La2O (space group P4/mmm), neutral La vacancy (14-fold site), 24-atom cell, La-rich / r²SCAN+rVV10 / formation energy: 2.06 eV